We ran r²SCAN ΔSCF on r²SCAN+rVV10 geometries on a surface Ta atom (bonded to 2 H and 10 Ta; level with the adsorbate-free surface's top heavy atom; one of 3 alike) beside reacted trisilylamine (split into H3NSi3 (on Ta) and 6 × H (on Ta)) on adsorbate-free Ta (110) facet (0.81 nm⁻² coverage) (remark: its lab check passed, but had no case like this; other products may be lower) and found that its E_B(Ta 4f7/2) (E_F = 0, calibrated to one experimental line) is 22.01 eV, its XPS chemical shift of Ta 4f7/2 from the substrate component is 0.44 eV, its initial-state contribution to the substrate-referenced tantalum 4f7/2 binding-energy shift is 0.49 eV and its Ta 4f7/2 XPS shift due to final-state effects, measured from the substrate's own peak is -0.05 eV. We ran PBEsol + Landauer transport on S impurity at the bcc W Σ5 (310)[001] symmetric tilt GB (interstitial, 3.15 solute atoms/nm²) (remark: the same calculation in r2SCAN missed its lab check on pure metals' clean boundaries; the solute changed the boundary's structure; the functionals differ widely on the added resistance; may not be converged) and found that its additional specific resistance due to the solute is 0.18 fΩ m², its specific resistance (resistance × area) is 1.21 fΩ m², its 1 − T̄ (T̄ = mean electron transmission probability) is 53.5 % and its Landauer G/A is 0.4425 ×10¹⁵ S/m². When an O atom (bonded to 2 Ga and 1 Zn; to 2 Ga and 2 Zn without the defect; 2.79 Å from the defect) at an O vacancy holding one H (charge -1; as H on metal; the missing O was bonded to 1 Ga and 2 Zn; nearest metals Ga at 1.7 Å, Zn at 2.0 Å, Zn at 2.3 Å, Zn at 2.8 Å and Ga at 3.6 Å) in amorphous gallium zinc oxide with an atomic Ga:Zn ratio of 1:1 is calculated with HSE06 on r²SCAN geometries (remark: such values missed their lab check; a learned potential made the glass; it may ionize in a larger cell; metals trap two of the electrons), the electric quadrupole coupling constant C_Q of the O-17 nucleus is 5.59 MHz. We ran GGA-PBEsol on the band of the Si-C stretch of CH3 bonded to Si (mixed with the skeletal bend at Si bonded to C and three N; symmetric Si-N stretch of NH bonded to two Si; the higher in wavenumber of 2 such; one mode per cell) at the reacting site after the step N-H* + SiMe2(NMe2)2 → N-SiMe(NMe2)2* + CH4 on β-Si3N4(0001) (NH2: 6.0 nm⁻², NH: 6.0 nm⁻²) (cell area 1.5 nm²) (remark: not checked against measurements; the product may have lower forms) and found that its infrared intensity I_⊥ (per cell, field perpendicular to the surface plane) is 0.6 km/mol. When Zr-site Ni in monoclinic ZrO2 (P21/c) (spin magnetic moments of 2 and 1 μB in charge states +2 and +1, respectively, metastable in charge state +2) is calculated with HSE06 hybrid DFT (remark: the same atoms are lower as another defect; the host itself traps this carrier about as well), the ε(2+/+) − E_v is 0.27 eV and the E_c − ε(2+/+) is 5.02 eV. We ran rev-vdW-DF2 on an ordered monolayer of the carboxylic acid C12H24O2 (R-COOH → RCOO* + H*, R = undecyl, H* on a surface anion) on bare rutile SnO2(110) (remark: this kind of calculation missed its lab check; sensitive to the slab's thickness; at one density or more, not every molecule is bonded to the surface; at one density or more, protons moved, so the layer isn't quite the equation's product) and found that its energetically most favorable coverage on a per-molecule basis (out of 2.33, 3.11 and 4.66) is 2.33 molecules/nm². We ran PBE0-D3(BJ)//ωB97X-D3(BJ) on the gas-phase protolysis Sc(MeCp)3 + HCOOH → Sc(HCOO)(MeCp)2 + MeCpH (MeCpH: 1-methylcyclopentadiene) (remark: the same calculation in ωB97M-V missed its lab check on transition metals' reaction enthalpies) and found that its heat of reaction ΔH at 298 K is -128.6 kJ/mol. When yttrium on hafnium's site in a stack of monoclinic HfO2(010) sandwiched between Mo(110) electrodes (d = 2.6 Å from the electrode's outermost plane, interface 1, 1 Mo + 5 O coordination, 9.4×10¹³ cm^-2) is calculated with HSE06 hybrid DFT (remark: one site in one model), the electrons donated by the defect to the electrode (Bader) is -0.24 and the net atomic charge of Y from Bader analysis is 2.10 e. We ran HSE06 hybrid DFT on an interstitial C atom close to the interface between Al2O3 and 4H-SiC(0001) (4.0 Å into the amorphous Al2O3 from interface 2, the C face, (000-1), of 4H-SiC against Al2O3, bonded to 1 Al + 2 O at charge +2, bonded to 5 Al at charge -4, Fermi level at the VBM of 4H-SiC, against graphite) (remark: one site in one model; includes a wider rearrangement of the stack; its depth differs with its charge; not checked against measurements) and found that its ΔH_f (q = -3) is 10.45 eV. When an O vacancy with added 2 H near the interface of amorphous La2O3 on amorphous HfO2 (0.5 Å into the amorphous HfO2 from interface 1) is calculated with HSE06 hybrid DFT (remark: one site in one model; a lower structure may be missing; includes a wider rearrangement of the stack; not checked against measurements), the E_B (bound if positive) relative to 2 separate interstitial H atoms at 3.5 Å in a-HfO2, for E_F = E_midgap(a-La2O3) is 1.25 eV. We ran r²SCAN+rVV10 on cation-codoped polar orthorhombic ZrO2 containing La (3.12% of cation sites) and V (3.12% of cation sites) (unstressed, one Zr30LaVO64 special quasi-random structure, single-domain, long axis labelled 1, positive 3 along the polarization relative to the fluorite parent phase) (remark: not checked against measurements) and found that its stiffness matrix element C11 is 305 GPa, its stiffness matrix element C22 is 365 GPa, its stiffness matrix element C33 is 356 GPa, its stiffness matrix element C23 is 123 GPa, its stiffness matrix element C13 is 92 GPa and its stiffness matrix element C12 is 119 GPa. When Ti-site Ni in antiferrodistortive TiSrO3 (q = 0) is calculated with r2SCAN meta-GGA (remark: such values missed their lab check, which had only other elements), the Sr 3d binding-energy shift from the defect-free crystal in the initial-state approximation (average of 8 atoms 3.3 Å from the defect center) is -0.06 eV and the defect-induced change in the 2p binding energy of one titanium atom 3.9 Å from the center of the defect (initial-state model, relative to the perfect crystal) is 0.04 eV. When a C atom (bonded to H and 3 F) of intact adsorbed CHF3 on bare, unpassivated (001) surface of the monoclinic polymorph of HfO2 (0.95 nm⁻² coverage) is calculated with r²SCAN ΔSCF on r²SCAN+rVV10 geometries (remark: not checked against measurements; the surface is metastable, as it has a lower form; a bond of the surface opens), the initial-state part of the C 1s BE shift, referenced to C bonded to H and 3 F in gaseous CHF3 is 1.72 eV. We ran RPBE-D3//r²SCAN+rVV10 on CF2 on the clean C(100) (2×1) surface, dimers symmetric (coverage 0.99 × 10¹⁴ cm⁻², molecular state) (remark: the same calculation in r2SCAN+rVV10 missed its lab check) and found that its E_ad (negative values indicate attraction to the surface) is -3.23 eV. We ran r2SCAN meta-GGA on a Zn atom (bonded to 4 O at 1.95 to 2.03 Å) (the lower in coupling of 2 such) in amorphous indium zinc oxide with an atomic In:Zn ratio of 1:2 (defect-free, melt-quenched sample 6) (remark: such values missed their lab check; a learned potential made the glass; the sign means little, as η is near 1) and found that its ⁶⁷Zn C_Q is -14.8 MHz and its asymmetry parameter η of the electric field gradient tensor is 0.92. We ran r²SCAN+rVV10 on rev-vdW-DF2 geometries on an ordered monolayer of the silanetriol C12H28O3Si (O-H* + R-Si(OH)3 → O-Si(OH)2R* + H2O, R = dodecyl) on Si(111), with one OH on each top Si atom (3.13 molecules/nm², 2 per cell) (remark: not checked against measurements; the silanes aren't cross-linked) and found that its average reaction energy per adsorbate (uncoated surface and gas as reference, negative = favourable) is -1.87 eV.